Simulation summary

compound	space group	case	theory	result
W2CoAl5	P4/mmm	uniaxial strain ∥ [100]: +1.5%, transverse dimensions constant	LAK	density of states within about 0.2 eV of the Fermi level 0.259 states/eV per atom; spin polarisation near the Fermi level -62.11 %; largest spin moment on one atom 1.860 μB
Mn2Fe3	Fmmm	+2.4% uniaxial deformation along [010]	PET-OMat-S (machine-learned potential)	energy relative to the unstrained cell 4.221 meV/atom; uniaxial stress, positive in tension 5.054 GPa
ordered Hf0.75Zr0.25O2	P-43m	-	PBEsol+U	calculated smallest direct gap 4.373 eV
Ni3Cu3Al2	R-3m	on the lattice of Ni3Cu3Sn2	DFT-PBE	mean distance to the nearest neighbour 2.527 Å; mean distance from the Al site to its 14 nearest neighbours 2.797 Å